HSE06 run on Si5C7 (Pmm2), point defect Bi_Si (site 4 of 5), 1-in-20 replacement (remark: doubtful: it includes the strain energy of another functional's geometry) finished: energy of substitution = 7.4 eV
r²SCAN+D3(BJ)-ATM+SOC run on Ti2MoSb (P4/mmm), Ag substituting for Ti, 1 in 16 finished: energy of substitution = 2.1 eV
HSE06 run on L12 VCo3, point defect Ge_Co, 1-in-24 replacement finished: energy of substitution = -1.1 eV
HSE06 run on chalcopyrite CuInS2 (I-42d), Bi substituting for Cu, 1 in 8 (remark: doubtful: it includes the strain energy of another functional's geometry) finished: energy of substitution = 2.8 eV
PBEsol run on ordered Hg0.75Zn0.25Te (R3m), point defect In_Zn, 1-in-4 replacement finished: energy of substitution = 0.5 eV
HSE06 run on WV2O6 (P42/mnm), point defect Mo_W, 1-in-4 replacement (remark: doubtful: it includes the strain energy of another functional's geometry) finished: energy of substitution = 2.1 eV
r2SCAN run on LaPt2PdSi2 (C2/m), point defect Ir_Pt, 1-in-8 replacement finished: energy of substitution = 0.0 eV
HSE06 run on Ba3SiO5 (I4/mcm), Au substituting for Si, 1 in 4 finished: energy of substitution = 12.1 eV
PBEsol run on LiBa4Sb3O12 (Im-3m), point defect Sr_Ba, 1-in-8 replacement finished: energy of substitution = 0.2 eV
r²SCAN+SOC run on NbW3Se7Te (P3m1), point defect I_Se (site 4 of 7), 1-in-21 replacement (remark: doubtful: it includes the strain energy of another functional's geometry) finished: energy of substitution = 0.4 eV
vdW-DF2 run on Co2HfSi2 (I4/mmm), point defect Cu_Co, 1-in-10 replacement finished: energy of substitution = 1.2 eV
r2SCAN run on YRu6As4 (P-6m2), point defect Pb_As (9-fold site), 1-in-12 replacement finished: energy of substitution = 3.3 eV